DFT results

1. orthorhombic LaTaN2O [Fmm2, orthorhombic], Si_N center (6-fold site), 1 out of 16: r²SCAN lattice constant a 7.969 Å, lattice constant b 8.373 Å, lattice constant c 8.204 Å, mean distance from the doped site to its 2 nearest neighbours 2.375 Å, change in volume per atom 3.475 %
2. tetragonal TiMnSb [P4/nmm, tetragonal]: r²SCAN lattice constant a 4.122 Å, lattice constant c 6.059 Å, density 7.244 g/cm³, mean distance to the nearest neighbour 2.567 Å, shortest distance between two atoms 2.535 Å
3. trigonal ZrNi6Ge6 [P-31m, trigonal], Ga_Ge center (site 2 of 3), 1 out of 18: r²SCAN lattice constant a 5.071 Å, lattice constant c 7.756 Å, mean distance from the doped site to its 6 nearest neighbours 2.460 Å, change in volume per atom 0.052 %
4. monoclinic ferrous fluoride [C2/m, monoclinic]: PBEsol (remark: not the ground state) lattice constant a 15.42 Å, lattice constant b 2.824 Å, lattice constant c 5.090 Å, density 4.224 g/cm³, mean distance to the nearest neighbour 2.023 Å, β of the conventional cell 92.96 °; vs observed: FeF2 (rutile, P42/mnm): density 4.28 g/cm³